| Formula | Symmetry | Theory | Remark | Debye temperature from elastic constants [K] |
|---|---|---|---|---|
| Cu₃Ta₂O₈ | P-1 | SevenNet-0 (machine-learned potential) | not the ground state | 325.1 |